First-principles data

At the HSE06-D3(BJ)//r2SCAN+rVV10 with a CCSD(T) cluster correction level, the etch step (*O)3SiF + HCOOH(g) → (*O)2SiF(OCHO) + *OH (HCOOH breaking the Si-O back bond) on OH-functionalized amorphous SiO$_2$ at 4.1 OH/nm² (reacting Si: initial d(Si-F) = 1.59 Å, d(Si-O) = 1.60, 1.61, 1.63 Å, 1.63 Å bond broken, 1.45 nm² supercell) (remark: not checked against measurements; one patch of a glass that a learned potential made; one site of one small amorphous model; the reference surface relaxed to a lower form; the surface is metastable, as it has a lower form) shows an adsorption energy before reaction (negative if bound) of -0.81 eV and a reaction energy (from the separated reactants to the product) of -0.85 eV. At the ωB97M-V//r2SCAN+rVV10 with a CCSD(T) cluster correction level, the reaction GeH2(g) + Cl* → GeH2Cl* (insertion in a surface bond) at a surface Si atom on Si(001) surface with a 2×1 surface unit cell and Cl termination (2.36 nm² supercell) (remark: not checked against measurements) shows an adsorption energy before reaction (negative if bound) of -0.35 eV and a reaction energy (from the separated reactants to the product) of -1.79 eV.